| formula | system | method | remark | Fermi contact term of the ¹¹⁹Sn hyperfine interaction [MHz] | A_dip(¹¹⁹Sn) (A∥ = A_iso + 2A_dip) [MHz] |
|---|---|---|---|---|---|
| tetragonal rutile tin(IV) oxide | Al–Ga defect pair (Al_{Sn}–Ga_{Sn}), charge -1, spin 1/2, about Cs symmetry, nucleus: Sn with 6 O at 2.04 to 2.11 Å, 3.6 Å from the atom with the most spin | r2SCAN on HSE06 geometries | the isotropic part lacks core polarization | 25.2 | -0.47 |